Simulation summary

ErAgSn [No. 186] by r2SCAN meta-GGA => plasma frequency 2.02 eV, rms Fermi velocity 5.49 ×10⁵ m/s, resistivity times mean free path 71.9 ×10⁻¹⁶ Ω m², lowest plasma frequency 1.39 eV, highest plasma frequency 2.27 eV, resistivity times mean free path along best axis 58.9 ×10⁻¹⁶ Ω m²
Mn2AgAl3 [P4/mmm] by r2SCAN meta-GGA => volume 14.6 Å³ per atom
Zr5SnGe2 [No. 140] by r2SCAN meta-GGA => field gradient Vzz (Sn) 2.91 ×10²¹ V/m², field gradient's asymmetry (Sn) 0.00, field gradient Vzz (Ge) 8.15 ×10²¹ V/m², field gradient's asymmetry (Ge) 0.57, quadrupole coupling size (Ge) 38.6 MHz, highest NQR line (Ge) 6.26 MHz
Y2Rh3PtGa4 [No. 115] by r2SCAN meta-GGA => interband ε2 (3 eV) 11, interband ε2 (5 eV) 6.1
Hf2Cr3Al [R-3m] by r2SCAN meta-GGA => electrons per atom (filled shells, Hf 5d) 3.0, band centre from the Fermi level (filled shells, Hf 5d) -1.75 eV, electrons per atom (filled shells, Cr 3d) 5.0, band centre from the Fermi level (filled shells, Cr 3d) -2.02 eV, electrons per atom (filled shells, Al 3p) 2.5, band centre from the Fermi level (filled shells, Al 3p) -2.88 eV
Cs3NaNp2Te6 [No. 12] by r2SCAN+rVV10 => band centre from the valence band top (filled shells, Te 5s) -9.71 eV, electrons per atom (filled shells, Te 5p) 4.7, band centre from the valence band top (filled shells, Te 5p) -1.15 eV
Ba2Pt6SnAs [C2/m] by r2SCAN meta-GGA => computed band gap with spin-orbit coupling 0.00 eV
CaIrF6 [No. 148] by r2SCAN meta-GGA => volume 14.9 Å³ per atom
Hf2Bi [C2/m] by r2SCAN meta-GGA => elastic constant (C11) 200 GPa, elastic constant (C12) 70.9 GPa, elastic constant (C13) 53.5 GPa, elastic constant (C22) 148 GPa, elastic constant (C23) 87.3 GPa, elastic constant (C33) 159 GPa
ScPuS3 [No. 62] by r2SCAN meta-GGA => effective density of valence states at 300 K 2.3e+20 per cm³, distance to the next valence band of its spin 0.00 eV, distance to the valence top of the other spin 0.85 eV
Fe6CoNi [No. 166] by r2SCAN meta-GGA => resistivity times mean free path along worst axis 14.3 ×10⁻¹⁶ Ω m², spin polarisation of current 89 %
La5As2O10Br [No. 12] by r2SCAN meta-GGA => electron mass (at 4° from the normal to the ab plane) 0.91 m_e, electron mass (along b) 1.1 m_e, electron mass (at 4° from a) 1.3 m_e
C16H20O3S [No. 9] by r2SCAN + spin-orbit coupling => r2SCAN gap with the coupling 3.04 eV
C32H18F4 [No. 2] by r2SCAN+rVV10 => hole mass (at 7° from a) 0.73 m_e, hole mass (at 16° from the normal to the ac plane) 5.9 m_e
FeAlW2O8 [No. 2] by r2SCAN+U => sizes of spin moments (with spin-orbit coupling, Fe) 3.87 μB, sizes of spin moments (with spin-orbit coupling, W) 0.37 μB
C15H9I2N [No. 2] by r2SCAN+rVV10 => energy above hull 260 meV/atom, cohesive energy 5.26 eV/atom, density 2.31 g/cm³, formation energy with spin-orbit coupling 0.089 eV/atom
K4P4O12·2H2O [No. 2] by r2SCAN meta-GGA => elastic constant (C44) 13.7 GPa, elastic constant (C55) 13.3 GPa, elastic constant (C66) 9.2 GPa, elastic constant (C14) 1.6 GPa, elastic constant (C15) 1.1 GPa, elastic constant (C16) 0.4 GPa
LaIrZn3 [Cmcm] by r2SCAN meta-GGA => mean Bader charge (La) 1.55 e, mean Bader charge (Ir) -1.45 e, mean Bader charge (Zn) -0.03 e
Pt5Ag2Zn [No. 139] by r2SCAN meta-GGA => resistivity times mean free path along worst axis 31.7 ×10⁻¹⁶ Ω m²
YPd2Sn [No. 11] by r2SCAN meta-GGA => elastic constant (C11) 132 GPa, elastic constant (C12) 70.9 GPa, elastic constant (C13) 84.3 GPa, elastic constant (C22) 186 GPa, elastic constant (C23) 98.9 GPa, elastic constant (C33) 130 GPa
In2GaCrCl6 [R-3] by HSE06 hybrid DFT => sizes of the largest moments within atomic spheres (Cr) 2.77 μB
ThCo [No. 63] by r2SCAN meta-GGA => bulk modulus 104 GPa
CaPd4Zn2In [R-3m] by r2SCAN meta-GGA => permittivity at 633 nm (ε1) -6.2, permittivity at 633 nm (ε2) 8.4
SrBi2S4 [No. 62] by r2SCAN+rVV10 => elastic constant (C11) 47.8 GPa, elastic constant (C12) 29.6 GPa, elastic constant (C13) 29.3 GPa, elastic constant (C22) 109 GPa, elastic constant (C23) 47.4 GPa, elastic constant (C33) 108 GPa